In experiments on SrO (Fm-3m), the C12 is 43.5 GPa (cubic, single crystal, 300 K), the Poisson's ratio is 0.21 and the longitudinal speed of sound is 5.817 km/s (rock salt, single crystal, 298 K, Hill average from single-crystal constants, ultrasonic pulse). optB88-vdW predicts that B1 strontium oxide (remark: doubtful) has an elastic constant C$_{12}$ of 46.03 GPa, an isotropic Poisson ratio (VRH) of 0.228 and a longitudinal wave velocity of the polycrystalline aggregate of 5.983 km s⁻¹.
PET-OMat-S (machine-learned potential) gives FeGeAl (I4mm) an average volume per atom of 13.4 Å³/atom.
MN12-SX predicts that Bi$_{2}$O$_{2}$Te (bismuth oxytelluride) (I4/mmm) (-0.5% [110] uniaxial strain) has a calculated direct gap E$_{g}$,dir of 1.766 eV.
PET-OMAD-S (machine-learned potential) gives Nb$_{8}$Au (I4/mmm) ((001) in-plane biaxial strain of +2%) an energy difference ΔE with respect to the unstrained lattice of 6.899 meV/atom and a mean in-plane stress σ$_{∥}$ (positive = tensile) of 3.148 GPa.
DFT-PBEsol gives Fe3Ir5CoNi (Pm) an average volume per atom of 12.4 Å³/atom.
r²SCAN+D3(BJ) gives Pt3ZrTeSe7 (P3m1) (+3% uniaxial strain along [11-20]) an average volume per atom of 22.8 Å³/atom.
PET-MAD-S 1.6 (machine-learned potential) predicts that Hg3Zn2Se5 (Cm) (+1% uniaxial strain along [100]) has an energy difference ΔE with respect to the unstrained lattice of 0.752 meV/atom and a uniaxial normal stress (compression negative) of 0.778 GPa.
DFT-PBEsol predicts that MgCdRh8Zn4Ge2 (I4/mmm) has an elastic constant C$_{33}$ of 257.2 GPa, an elastic constant C$_{44}$ of 103.9 GPa, an isotropic Poisson ratio (VRH) of 0.305, a longitudinal wave velocity of the polycrystalline aggregate of 5.418 km s⁻¹, a transverse acoustic velocity v$_{T}$ in polycrystalline form of 2.872 km s⁻¹ and a Debye temperature from elastic constants of 399.3 K.
rVV10 gives C$_{36}$H$_{30}$Te$_{6}$ (P$\bar{1}$) (remark: doubtful) an effective mass of electrons of 2.89 m_0.
DFT-r2SCAN predicts that InAl$_{5}$NAs$_{5}$ (Pmm2) has an average volume per atom of 21.2 Å³/atom.
DFT-r2SCAN predicts that Sc3IrO6 (R-3) (-0.5% biaxial strain in the (0001) plane) has a cell length a of 8.835 angstrom, a unit-cell parameter c of 10.47 angstrom, a mass density of 5.956 g/cm3, a mean distance to the closest neighbouring atom of 2.068 angstrom, a shortest bond length from Ir to its first coordination sphere of 2.058 angstrom and a maximum first-shell bond length around iridium of 2.091 angstrom.
vdW-DF-C09 gives Ba$_{3}$Lu$_{2}$Se$_{6}$ (I4/mmm) a directionally averaged hole effective mass (harmonic mean) of 0.533 m_0.
DFT (LDA) predicts that C$_{2}$H$_{6}$N$_{10}$S$_{2}$ (P$\bar{1}$) (at a pressure of 1.5 GPa) has a calculated direct gap E$_{g}$,dir of 2.107 eV.
PBE0 gives ZnCd$_{2}$Sn$_{3}$O$_{6}$ (P4mm) (at a pressure of 4 GPa) a calculated band gap of 1.73 eV.
DFT-r2SCAN predicts that Y$_{4}$PdAu$_{2}$Zn (R$\bar{3}$m) (lattice fixed to that of Y$_{4}$PdCu$_{2}$Zn) has a bulk elastic modulus of 109 GPa.
MN15 gives C$_{12}$H$_{10}$N$_{2}$Te$_{2}$ (P1) a calculated direct gap E$_{g}$,dir of 4.102 eV.